At the r2SCAN+D3(BJ) level, a 2D sheet of Zn2PBr (uniaxial strain of +0.75% parallel to the shortest primitive vector) shows a calculated energy band gap of 0.64 eV. According to PBE0+D3(BJ)-ATM, ordered Zr0.8Hf0.2O2 in No. 71 has a calculated energy band gap of 5.76 eV. According to TPSS, Ta2CrC3 in No. 71 (+2% isotropic strain within the (001) plane) has a calculated energy band gap of 0.00 eV. According to PBEsol, CdNi3O4 in No. 221 has a calculated energy band gap of 0.00 eV. At the optB88-vdW level, ordered Sn0.8Ge0.2Se2 in No. 164 shows a calculated energy band gap of 0.00 eV. According to r2SCAN, ordered Sn3P0.5As1.5 in No. 166 has a calculated energy band gap of 0.00 eV. At the PBEsol level, cubic SrTiO3 in Pm-3m (at 12 GPa) shows a calculated energy band gap of 1.95 eV. Experimentally, SrTiO3 (cubic perovskite, Pm-3m) at ambient pressure has a band gap of 3.2 eV. According to r2SCAN, SiCO4 in No. 4 (+2.4% (010) biaxial strain, out-of-plane dimension fixed) has a calculated energy band gap of 7.09 eV. At the PBE+D3(BJ)+SOC level, ordered Sn0.5Si0.5O2 in No. 7 shows a calculated energy band gap of 3.17 eV. At the PBE level, MnB2 in P6/mmm (-0.8% biaxial strain in the (0001) plane) shows a calculated energy band gap of 0.00 eV. Experimentally, unstrained MnB2 (P6/mmm) has a band gap of 0 eV (a metal, no gap). At the MS2 level, palladium(II) metaarsenate in No. 162 shows a calculated energy band gap of 0.00 eV. At the LDA level, ZrWN2 in No. 166 shows a calculated energy band gap of 0.00 eV. At the PBEsol0 level, YScInN3 in No. 107 shows a calculated energy band gap of 2.40 eV. At the WC level, IrAg in Cmmm shows a calculated energy band gap of 0.00 eV. According to PBEsol, tetragonal TaRu (-2% isotropic strain within the (001) plane) has a calculated energy band gap of 0.00 eV. According to PBEsol, platinum in No. 225 (external pressure of 3 GPa) has a calculated energy band gap of 0.00 eV. In experiments on Pt (Fm-3m) at ambient pressure, the band gap is 0 eV (a metal, no gap).